Simulation summary

When a Hf atom (bonded to 4 Cl, and to F of the surface) of intact adsorbed HfCl4 on non-crystalline SiO$_2$ carrying 4.1 fluorine atoms per nm² of surface (coverage = 0.69/nm2) is calculated with r²SCAN+rVV10 (remark: one small patch, and a learned potential made the glass; the surface is metastable, as it has a lower form), the d$_{min}$(Hf–Cl) is 2.30 angstrom, the d$_{max}$(Hf–Cl) is 2.32 angstrom, the d(Hf–F_surf) is 2.71 angstrom and the vertical distance above the highest heavy atom of the adsorbate-free surface is 0.3 angstrom.